Simulation summary

orthorhombic Ag6Al5Ti (space group Cmmm, no. 65)
functional: DFT-r2SCAN
distance from Al to its farthest first-shell neighbor: 2.938 Å

orthorhombic B4Mn3 (space group Immm, no. 71)
functional: DFT-r2SCAN
net spin moment: 0.94 μB per atom